With PBEsol+D3, we obtain for Ba₂Ga₂Al₂Se₇S in Cm, No. 8 (remark: doubtful: it includes the strain energy of another functional's geometry) an E_form of -1.2 eV/atom.
Calculations on SrYCuSe3 in Cmcm with LDA (remark: doubtful: it includes the strain energy of another functional's geometry) yield an E_form of -1.6 eV/atom.
With GGA-PBEsol, we obtain for the barium copper gold arsenide Ba₄CuAu₃As₄ in Imm2, No. 44 an E_form of -0.9 eV/atom.
Calculations on BaSi₂ (barium disilicide) in P6/mmm, No. 191 with r²SCAN yield an E_form of -0.4 eV/atom. Experiment gives BaSi2 (Pnma) a formation enthalpy of -36.6 kcal/mol (298 K).
Calculations on CsKCuBrCl6 in I-4m2 with MACE-MPA-0 (machine-learned potential) yield an E_form of -1.1 eV/atom.
With GGA-PBEsol, we obtain for In₄Al₂P₂Sb₃As in Pm, No. 6 an E_form of -0.2 eV/atom.
Calculations on Hf₂TiS₄Se₂ in Cm, No. 8 with r²SCAN+D3(BJ) yield an E_form of -1.7 eV/atom.
Calculations on Ag₂Cu₅ intermetallic in I4/mmm, No. 139 with MACE-MPA-0 (machine-learned potential) yield an E_form of 0.1 eV/atom.
Calculations on InGa₃Se₄Te₂ in Cm, No. 8 with r²SCAN yield an E_form of -0.6 eV/atom.
Calculations on MgAs₂P₂ in P2₁/c, No. 14 with PET-OMat-S (machine-learned potential) yield an E_form of -0.2 eV/atom.
With HSE, we obtain for Ba₅Mg intermetallic in C2/m, No. 12 (remark: doubtful: it includes the strain energy of another functional's geometry) an E_form of 0.0 eV/atom.
With rev-vdW-DF2, we obtain for SrCa₅Zn₆ intermetallic in Cmmm, No. 65 (remark: doubtful: it includes the strain energy of another functional's geometry) an E_form of -0.3 eV/atom.
With GGA-PBEsol, we obtain for CdGaAsS in R3m an E_form of -0.5 eV/atom.
With r²SCAN, we obtain for Mg₂CdHgTe₂Se₂ in P1, No. 1 an E_form of -0.8 eV/atom.
With r²SCAN, we obtain for WRu2Ir in Cmcm an E_form of -0.2 eV/atom.
Calculations on CrRu₅ intermetallic in Cm, No. 8 with HSE (remark: doubtful: it includes the strain energy of another functional's geometry) yield an E_form of 0.2 eV/atom.
Calculations on In₅PAsSb₃ in Imm2, No. 44 with LDA (remark: doubtful: it includes the strain energy of another functional's geometry) yield an E_form of -0.1 eV/atom.
Calculations on the gold silver antimonide Au₄Ag₇Sb in C2/m, No. 12 with r²SCAN yield an E_form of 0.0 eV/atom.
With HSE, we obtain for PdAuSnBi intermetallic in P3m1, No. 156 (remark: doubtful: it includes the strain energy of another functional's geometry) an E_form of -0.3 eV/atom.
With PET-OMAD-S+D3(BJ) (machine-learned potential), we obtain for Ag2CdSiS4 in Pmn21 an E_form of -0.5 eV/atom.
Calculations on Fe7PtNi6 in P4/mmm with LDA yield an E_form of 0.0 eV/atom.
Calculations on Ti₆V₆Cr₂Cu intermetallic in Fmmm, No. 69 with MACE-MPA-0 (machine-learned potential) yield an E_form of 0.0 eV/atom.
Calculations on IrBiSb in P21/c with HSE (remark: doubtful: it includes the strain energy of another functional's geometry) yield an E_form of -0.4 eV/atom.
With optB86b-vdW, we obtain for NbW₆CN₆ in P3m1, No. 156 (remark: doubtful: it includes the strain energy of another functional's geometry) an E_form of -0.5 eV/atom.
Calculations on Y₈C₄Bi in C2/m, No. 12 with r²SCAN+D3(BJ)-ATM+SOC (remark: doubtful: it includes the strain energy of another functional's geometry) yield an E_form of -0.5 eV/atom.
Calculations on TaRhSi in Pnma with r²SCAN+D3(BJ) yield an E_form of -0.9 eV/atom.
With HSE, we obtain for V₅Cr intermetallic in P6₃/mmc, No. 194 (remark: doubtful: it includes the strain energy of another functional's geometry) an E_form of 0.2 eV/atom.
With PBEsol+D3(BJ), we obtain for LiCdHgGaTe₄ in I4̄, No. 82 an E_form of -0.3 eV/atom.
Calculations on MgTiAu₄ intermetallic in Cmmm, No. 65 with MS-PBEl (remark: doubtful: it includes the strain energy of another functional's geometry) yield an E_form of -0.6 eV/atom.
Calculations on the calcium zinc phosphide CaZnP in C2/m, No. 12 with PBEsol+D3(BJ) (remark: doubtful: it includes the strain energy of another functional's geometry) yield an E_form of -0.8 eV/atom.
Calculations on Sc4RuCu2Ga in R-3m with r²SCAN yield an E_form of -0.5 eV/atom.
Calculations on the barium copper oxide BaCu₂O₂ in I4₁/amd, No. 141 with GGA-PBEsol yield an E_form of -1.4 eV/atom.